Calculated properties

Compound & System & Functional & Remark & Result \\
\hline
baddeleyite-type HfO$_2$ & complex formed by Sc on the Hf site and Y on the Hf site, charge -1, spin 1/2, about C1 symmetry, nucleus: O with 1 Sc at 2.15 Å and 2 Hf at 2.17 to 2.22 Å, with the most spin & r²SCAN on HSE06 geometries & this charge is never the stable one & quadrupole coupling eQVzz/h of ¹⁷O -11.5 MHz; net spin on the atom (in its Voronoi cell) 0.669 electrons \\
corundum (Al$_2$O$_3$) & complex formed by Ge on the Al site and Si on the Al site, charge +1, spin 1/2, about C1 symmetry, nucleus: O with 3 Al at 1.85 to 1.97 Å and 1 Ge at 1.94 Å, 1.94 Å from the atom with the most spin & DFT-HSE06 & this charge is never the stable one; the sign means little, as η is near 1 & quadrupole coupling eQVzz/h of ¹⁷O 2.54 MHz; field-gradient asymmetry η 0.92 \\